Simulation summary

* V6Li2O13 in C2/m, No. 12: r2SCAN meta-GGA density 3.80 g/cm³, energy above competing phases 51 meV/atom, cohesive energy 5.82 eV/atom, states at Fermi level 0.32 per eV per atom
* Zr5BBi3 in P63/mcm, No. 193: r2SCAN meta-GGA density 9.48 g/cm³, energy above competing phases -34 meV/atom, cohesive energy 5.20 eV/atom, states at Fermi level 0.32 per eV per atom
* RbNaO2H2 in I4/mcm, No. 140: r2SCAN+rVV10 density 3.09 g/cm³, energy above competing phases 17 meV/atom, cohesive energy 3.50 eV/atom
* CuY2KS4 in Cmcm, No. 63: r2SCAN+rVV10 density 3.79 g/cm³, energy above competing phases -23 meV/atom, cohesive energy 5.19 eV/atom
* BeGeAsP in Cc: r2SCAN meta-GGA density 4.18 g/cm³, energy above competing phases 3 meV/atom, cohesive energy 3.77 eV/atom
* InGeS3 in P-31m, No. 162: r2SCAN+rVV10 density 4.19 g/cm³, energy above competing phases 6 meV/atom, cohesive energy 3.76 eV/atom
* NbTiO4 in Cmmm, No. 65: r2SCAN meta-GGA density 5.08 g/cm³, energy above competing phases 20 meV/atom, cohesive energy 6.79 eV/atom, states at Fermi level 0.36 per eV per atom
* barium magnesium tetrafluoride (BaMgF4) in Cmcm, No. 63: r2SCAN+rVV10 density 4.73 g/cm³, energy above competing phases 13 meV/atom, cohesive energy 5.32 eV/atom [lab value: BaMgF4 (Cmc21): density 4.5 g/cm³]